r2SCAN meta-GGA predicts that Ca3 Cu1 Zn8 [R3m, #160] has a 450 nm reflectance of 71 %, a 550 nm reflectance of 70 %, a 633 nm reflectance of 69 % and a 650 nm reflectance of 70 %.

r2SCAN meta-GGA predicts that Mg1 Sn6 Sr2 [P-3m1, #164] has a 450 nm reflectance of 63 %, a 550 nm reflectance of 63 %, a 633 nm reflectance of 60 % and a 650 nm reflectance of 61 %.

r2SCAN meta-GGA gives Ca2Ag4GaAl3 [P-4m2] a 450 nm reflectance of 66 %, a 550 nm reflectance of 78 %, a 633 nm reflectance of 78 % and a 650 nm reflectance of 77 %.

r2SCAN meta-GGA predicts that type-II clathrate NaSi17 has a 450 nm reflectance of 40 %, a 550 nm reflectance of 34 %, a 633 nm reflectance of 31 % and a 650 nm reflectance of 30 %.

r2SCAN meta-GGA gives Ba1 Si3 [P6_3/mmc, #194] a 450 nm reflectance of 46 %, a 550 nm reflectance of 52 %, a 633 nm reflectance of 49 % and a 650 nm reflectance of 50 %.

r2SCAN meta-GGA gives Ir3 O8 Ru1 [Immm, #71] a 450 nm reflectance of 16 %, a 550 nm reflectance of 17 %, a 633 nm reflectance of 35 % and a 650 nm reflectance of 38 %.

r2SCAN meta-GGA predicts that Mo1 Nb6 Ru5 [Immm, #71] has a 450 nm reflectance of 63 %, a 550 nm reflectance of 60 %, a 633 nm reflectance of 58 % and a 650 nm reflectance of 58 %.

r2SCAN meta-GGA predicts that Al1 V2 Zn1 [P4/mmm, #123] has a 450 nm reflectance of 57 %, a 550 nm reflectance of 53 %, a 633 nm reflectance of 53 % and a 650 nm reflectance of 53 %.

r2SCAN meta-GGA predicts that As1 Cu1 Hf1 Si1 [P4/nmm, #129] has a 450 nm reflectance of 44 %, a 550 nm reflectance of 49 %, a 633 nm reflectance of 44 % and a 650 nm reflectance of 44 %.

r2SCAN meta-GGA predicts that Mg4Ag [I4/m] has a 450 nm reflectance of 89 %, a 550 nm reflectance of 87 %, a 633 nm reflectance of 86 % and a 650 nm reflectance of 86 %.

r2SCAN meta-GGA predicts that Mn2 Sn1 V1 [Fm-3m, #225] has a 450 nm reflectance of 52 %, a 550 nm reflectance of 53 %, a 633 nm reflectance of 58 % and a 650 nm reflectance of 58 %.

r2SCAN meta-GGA predicts that MgAgZn [Immm] has a 450 nm reflectance of 74 %, a 550 nm reflectance of 70 %, a 633 nm reflectance of 69 % and a 650 nm reflectance of 71 %.

r2SCAN meta-GGA predicts that Au1 Ca4 Sn3 [Pmm2, #25] has a 450 nm reflectance of 38 %, a 550 nm reflectance of 45 %, a 633 nm reflectance of 45 % and a 650 nm reflectance of 45 %.

r2SCAN meta-GGA gives Ni3 Sn2 Sr1 [C2/m, #12] a 450 nm reflectance of 38 %, a 550 nm reflectance of 43 %, a 633 nm reflectance of 50 % and a 650 nm reflectance of 52 %.

r2SCAN meta-GGA predicts that Hf2 Ir3 V1 [R-3m, #166] has a 450 nm reflectance of 60 %, a 550 nm reflectance of 58 %, a 633 nm reflectance of 58 % and a 650 nm reflectance of 59 %.

r2SCAN meta-GGA gives RuO2 (ruthenium dioxide) [Pbcn, #60] a 450 nm reflectance of 25 %, a 550 nm reflectance of 31 %, a 633 nm reflectance of 51 % and a 650 nm reflectance of 54 %.

r²SCAN+rVV10 gives CaEu2AsCl3 [P4/mmm] a 450 nm reflectance of 16 %, a 550 nm reflectance of 18 %, a 633 nm reflectance of 17 % and a 650 nm reflectance of 17 %.

r2SCAN meta-GGA predicts that In7 Pd3 [Im-3m, #229] has a 450 nm reflectance of 70 %, a 550 nm reflectance of 68 %, a 633 nm reflectance of 68 % and a 650 nm reflectance of 68 %.

r2SCAN meta-GGA predicts that Ga2 Pd1 V1 [P4/mmm, #123] has a 450 nm reflectance of 53 %, a 550 nm reflectance of 54 %, a 633 nm reflectance of 56 % and a 650 nm reflectance of 56 %.

r2SCAN meta-GGA predicts that Ca2MgPd4Si3 [P-4m2] has a 450 nm reflectance of 47 %, a 550 nm reflectance of 66 %, a 633 nm reflectance of 66 % and a 650 nm reflectance of 66 %.

r2SCAN meta-GGA gives B4 Fe2 Mn1 [Immm, #71] a 450 nm reflectance of 46 %, a 550 nm reflectance of 54 %, a 633 nm reflectance of 55 % and a 650 nm reflectance of 54 %.

r2SCAN meta-GGA gives Rh2MnAl [Fm-3m] a 450 nm reflectance of 50 %, a 550 nm reflectance of 51 %, a 633 nm reflectance of 51 % and a 650 nm reflectance of 52 %.

r²SCAN+rVV10 predicts that Ba1 Bi2 Sc1 [C2/m, #12] has a 450 nm reflectance of 38 %, a 550 nm reflectance of 42 %, a 633 nm reflectance of 42 % and a 650 nm reflectance of 42 %.

r2SCAN meta-GGA gives Ag1 Rh1 S3 Sn1 [Cmcm, #63] a 450 nm reflectance of 35 %, a 550 nm reflectance of 37 %, a 633 nm reflectance of 41 % and a 650 nm reflectance of 41 %.